DFT results

[LAK on r2SCAN geometries] amorphous InGaZnO4 of low density (5.53 g/cm³), O atom (bonded to 3 In and 1 Zn; to 3 In without the defect; 3.90 Å from the defect) at interstitial H (charge +1; as a hydroxyl; nearest metals Zn at 2.4 Å, Zn at 2.5 Å, Zn at 2.7 Å, In at 3.1 Å and Ga at 3.4 Å) (remark: such values missed their lab check; a learned potential made the glass; includes a lasting rearrangement of the glass): electric quadrupole coupling constant C_Q of the O-17 nucleus = 2.23 MHz